Calculated properties

CdZn$_{3}$Hg$_{2}$S$_{5}$Se (Cm, #8)
functional: hybrid DFT (HSE06)
softest optical mode frequency at q = 0 (negative if unstable): 22.63 cm^-1

GaAlBP3 (Imm2), on the lattice of GaAlBAs3
functional: PBEsol+D3(BJ)-ATM
softest optical mode frequency at q = 0 (negative if unstable): 113.5 cm^-1

Zr3Cu (P4/mmm)
functional: DFT (r2SCAN)
softest optical mode frequency at q = 0 (negative if unstable): 102.2 cm^-1
electron-phonon coupling strength λ: 0.462
electronic mean free path ℓ at room temperature: 3.924 nm

SrYLiSe3 (Cmcm)
functional: PET-MAD-S 1.6 (machine-learned potential)
softest optical mode frequency at q = 0 (negative if unstable): 45.15 cm^-1